We ran r2SCAN with HSE06 band edges + a polaron self-interaction correction on a Sr atom occupying an Al lattice site in magnesium aluminate spinel (remark: such peaks were too low in GaN; this method missed its lab check on levels) and found that its emission peak if radiative (electron capture at charge 0) is 4.22 eV.
When an interstitial Cl atom in bixbyite lanthanum oxide is calculated with r2SCAN with HSE06 band edges (remark: a lower state may be missing; the guest may have taken a host atom's site; such peaks were too low in GaN), the emission peak if radiative (electron capture at charge 0) is 2.69 eV.
We ran r2SCAN with HSE06 band edges on an interstitial Co atom in rhombohedral lanthanum aluminate (remark: a lower state may be missing; such peaks were too low in GaN) and found that its emission peak if radiative (electron capture at charge +2) is 2.29 eV.
We ran r2SCAN+rVV10 with HSE06 band edges on an interstitial Ru atom in magnesium zinc selenide MgZnSe2 (P-4m2, no. 115) (atomically ordered alloy) (remark: a lower state may be missing; such peaks were too low in GaN) and found that its emission peak if radiative (electron capture at charge +2) is 1.25 eV.